First-principles data

Formula, Symmetry, System, Theory, Remark, Result
Li2MgPb, Fm-3m, electrons, HSE06 + SOC, -, Seebeck coefficient at 300 K (doping 1e+18 per cm³) 2 μV/K; Seebeck coefficient at 300 K (doping 1e+19 per cm³) 2 μV/K; Seebeck coefficient at 300 K (doping 1e+20 per cm³) 2 μV/K; Seebeck coefficient at 300 K (doping 1e+21 per cm³) 1 μV/K
GaAlP2, P-4m2, holes, r2SCAN + SOC, -, Seebeck coefficient at 300 K (doping 1e+18 per cm³) 550 μV/K; Seebeck coefficient at 300 K (doping 1e+19 per cm³) 356 μV/K; Seebeck coefficient at 300 K (doping 1e+20 per cm³) 180 μV/K; Seebeck coefficient at 300 K (doping 1e+21 per cm³) 53 μV/K
RbAsO2, Pbcm, electrons, r2SCAN + SOC, -, Seebeck coefficient at 300 K (doping 1e+18 per cm³) -734 μV/K; Seebeck coefficient at 300 K (doping 1e+19 per cm³) -536 μV/K; Seebeck coefficient at 300 K (doping 1e+20 per cm³) -338 μV/K; Seebeck coefficient at 300 K (doping 1e+21 per cm³) -146 μV/K
wurtzite zinc telluride, -, electron carriers, r2SCAN + SOC, -, Seebeck coefficient at 300 K (doping 1e+18 per cm³) -235 μV/K; Seebeck coefficient at 300 K (doping 1e+19 per cm³) -114 μV/K; Seebeck coefficient at 300 K (doping 1e+20 per cm³) -64 μV/K
downeyite (selenium dioxide), -, mobile holes (h⁺), HSE06 + SOC, -, Seebeck coefficient at 300 K (doping 1e+18 per cm³) 618 μV/K; Seebeck coefficient at 300 K (doping 1e+19 per cm³) 420 μV/K; Seebeck coefficient at 300 K (doping 1e+20 per cm³) 229 μV/K; Seebeck coefficient at 300 K (doping 1e+21 per cm³) 81 μV/K
CsSn2Cl5, "I4/mcm, No. 140", mobile holes (h⁺), HSE06 + SOC, -, Seebeck coefficient at 300 K (doping 1e+18 per cm³) 689 μV/K; Seebeck coefficient at 300 K (doping 1e+19 per cm³) 491 μV/K; Seebeck coefficient at 300 K (doping 1e+20 per cm³) 294 μV/K; Seebeck coefficient at 300 K (doping 1e+21 per cm³) 109 μV/K
La3BiTe3, "R-3, No. 148", electron carriers, HSE06 + SOC, -, Seebeck coefficient at 300 K (doping 1e+18 per cm³) -437 μV/K; Seebeck coefficient at 300 K (doping 1e+19 per cm³) -246 μV/K; Seebeck coefficient at 300 K (doping 1e+20 per cm³) -93 μV/K; Seebeck coefficient at 300 K (doping 1e+21 per cm³) -34 μV/K
magnesium alanate (MgAl2H8), "P-3m1, No. 164", electron carriers, HSE06 + SOC, -, Seebeck coefficient at 300 K (doping 1e+18 per cm³) -542 μV/K; Seebeck coefficient at 300 K (doping 1e+19 per cm³) -345 μV/K; Seebeck coefficient at 300 K (doping 1e+20 per cm³) -157 μV/K; Seebeck coefficient at 300 K (doping 1e+21 per cm³) -37 μV/K
InGaAlSb3, "Imm2, No. 44", mobile holes (h⁺), r2SCAN + SOC, "The undoped crystal's own electrons and holes change the coefficient by 10 μV/K or more up to 10¹⁸ per cm³ at 600 K and up to 10¹⁹ at 900 K, and the second set's often at heavier doping and lower temperature too. Those values, of which some even have their sign reversed, hang on the gap, and on giving electrons and holes the same relaxation time. r2SCAN usually makes a gap too narrow. HSE06 gives these bands a gap of 0.72 eV", Seebeck coefficient at 300 K (doping 1e+18 per cm³) 363 μV/K; Seebeck coefficient at 300 K (doping 1e+19 per cm³) 200 μV/K; Seebeck coefficient at 300 K (doping 1e+20 per cm³) 77 μV/K
lanthanum oxyorthosilicate (La2SiO5), "C2/c, No. 15", electron carriers, HSE06 + SOC, -, Seebeck coefficient at 300 K (doping 1e+18 per cm³) -448 μV/K; Seebeck coefficient at 300 K (doping 1e+19 per cm³) -255 μV/K; Seebeck coefficient at 300 K (doping 1e+20 per cm³) -95 μV/K; Seebeck coefficient at 300 K (doping 1e+21 per cm³) 5 μV/K
KY2CuS4, Cmcm, electrons, HSE06 + SOC, -, Seebeck coefficient at 300 K (doping 1e+18 per cm³) -472 μV/K; Seebeck coefficient at 300 K (doping 1e+19 per cm³) -277 μV/K; Seebeck coefficient at 300 K (doping 1e+20 per cm³) -110 μV/K; Seebeck coefficient at 300 K (doping 1e+21 per cm³) -23 μV/K
Nb2Co2GaBi, I-42d, holes, r2SCAN + SOC, "The undoped crystal's own electrons and holes change the coefficient by 10 μV/K or more up to 10¹⁹ per cm³ at 900 K, and the second set's often at heavier doping and lower temperature too. Those values hang on the gap, and on giving electrons and holes the same relaxation time. HSE06 gives these bands a gap of 1.25 eV", Seebeck coefficient at 300 K (doping 1e+18 per cm³) 590 μV/K; Seebeck coefficient at 300 K (doping 1e+19 per cm³) 399 μV/K; Seebeck coefficient at 300 K (doping 1e+20 per cm³) 250 μV/K; Seebeck coefficient at 300 K (doping 1e+21 per cm³) 139 μV/K
olivine-type Ca2GeS4, -, electron carriers, r2SCAN + SOC, -, Seebeck coefficient at 300 K (doping 1e+18 per cm³) -585 μV/K; Seebeck coefficient at 300 K (doping 1e+19 per cm³) -387 μV/K; Seebeck coefficient at 300 K (doping 1e+20 per cm³) -197 μV/K; Seebeck coefficient at 300 K (doping 1e+21 per cm³) -48 μV/K
SrBiO2Cl, Cmcm, electrons, HSE06 + SOC, -, Seebeck coefficient at 300 K (doping 1e+18 per cm³) -596 μV/K; Seebeck coefficient at 300 K (doping 1e+19 per cm³) -400 μV/K; Seebeck coefficient at 300 K (doping 1e+20 per cm³) -216 μV/K; Seebeck coefficient at 300 K (doping 1e+21 per cm³) -69 μV/K
Lu2TiO5, "C2/c, No. 15", electron carriers, HSE06 + SOC, -, Seebeck coefficient at 300 K (doping 1e+18 per cm³) -705 μV/K; Seebeck coefficient at 300 K (doping 1e+19 per cm³) -507 μV/K; Seebeck coefficient at 300 K (doping 1e+20 per cm³) -309 μV/K; Seebeck coefficient at 300 K (doping 1e+21 per cm³) -120 μV/K
MgZn2S3, "Imm2, No. 44", electron carriers, r2SCAN + SOC, -, Seebeck coefficient at 300 K (doping 1e+18 per cm³) -304 μV/K; Seebeck coefficient at 300 K (doping 1e+19 per cm³) -129 μV/K; Seebeck coefficient at 300 K (doping 1e+20 per cm³) -34 μV/K
ordered Sr0.5Ca0.5Te0.5Se0.5, "R3m, No. 160", electron carriers, HSE06 + SOC, -, Seebeck coefficient at 300 K (doping 1e+18 per cm³) -482 μV/K; Seebeck coefficient at 300 K (doping 1e+19 per cm³) -287 μV/K; Seebeck coefficient at 300 K (doping 1e+20 per cm³) -116 μV/K; Seebeck coefficient at 300 K (doping 1e+21 per cm³) -28 μV/K
Rb3(B12H12)Cl, "R-3m, No. 166", electron carriers, r2SCAN + SOC, -, Seebeck coefficient at 300 K (doping 1e+18 per cm³) -390 μV/K; Seebeck coefficient at 300 K (doping 1e+19 per cm³) -201 μV/K; Seebeck coefficient at 300 K (doping 1e+20 per cm³) -62 μV/K
Ca2MgO3, "P-3m1, No. 164", electron carriers, HSE06 + SOC, -, Seebeck coefficient at 300 K (doping 1e+18 per cm³) -551 μV/K; Seebeck coefficient at 300 K (doping 1e+19 per cm³) -354 μV/K; Seebeck coefficient at 300 K (doping 1e+20 per cm³) -169 μV/K; Seebeck coefficient at 300 K (doping 1e+21 per cm³) -49 μV/K
LiHgPO4, P-421m, electrons, r2SCAN + SOC, -, Seebeck coefficient at 300 K (doping 1e+18 per cm³) -389 μV/K; Seebeck coefficient at 300 K (doping 1e+19 per cm³) -200 μV/K; Seebeck coefficient at 300 K (doping 1e+20 per cm³) -63 μV/K
double perovskite barium calcium tungstate, "Fm-3m, No. 225", electron carriers, r2SCAN + SOC, -, Seebeck coefficient at 300 K (doping 1e+18 per cm³) -602 μV/K; Seebeck coefficient at 300 K (doping 1e+19 per cm³) -405 μV/K; Seebeck coefficient at 300 K (doping 1e+20 per cm³) -214 μV/K; Seebeck coefficient at 300 K (doping 1e+21 per cm³) -73 μV/K
Bi(HSeO3)(SeO3), "Cmc2_1, No. 36", electron carriers, HSE06 + SOC, -, Seebeck coefficient at 300 K (doping 1e+18 per cm³) -537 μV/K; Seebeck coefficient at 300 K (doping 1e+19 per cm³) -340 μV/K; Seebeck coefficient at 300 K (doping 1e+20 per cm³) -158 μV/K; Seebeck coefficient at 300 K (doping 1e+21 per cm³) -43 μV/K
ordered CaSe0.75S0.25, "P4/mmm, No. 123", mobile holes (h⁺), r2SCAN + SOC, -, Seebeck coefficient at 300 K (doping 1e+18 per cm³) 477 μV/K; Seebeck coefficient at 300 K (doping 1e+19 per cm³) 286 μV/K; Seebeck coefficient at 300 K (doping 1e+20 per cm³) 124 μV/K; Seebeck coefficient at 300 K (doping 1e+21 per cm³) 29 μV/K
LaY3O6, C2, electrons, HSE06 + SOC, -, Seebeck coefficient at 300 K (doping 1e+18 per cm³) -419 μV/K; Seebeck coefficient at 300 K (doping 1e+19 per cm³) -228 μV/K; Seebeck coefficient at 300 K (doping 1e+20 per cm³) -77 μV/K; Seebeck coefficient at 300 K (doping 1e+21 per cm³) -10 μV/K